| formula | space group | case | functional | electron work function [eV] |
|---|---|---|---|---|
| MAB phase AlB2Mn2 | Cmmm | (001) surface, terminated by half a plane of AlB2, with 2 Mn beneath | r²SCAN | 4.70 |